First-principles data

crystal  symmetry  functional  result
monoclinic Zr₃SeS₂H₃Cl₃  Cm, #8  rVV10  maximum phonon frequency at Γ (simulation cell) 1311 cm-1; energy of mixing ΔE_mix (reference states: ZrSHCl and ZrSeHCl, both in space group R3m) 0.498 meV per atom
orthorhombic BaSrCdAs₂  Cmc2₁, #36  HSEsol  average volume per atom 29.5 Å^3/atom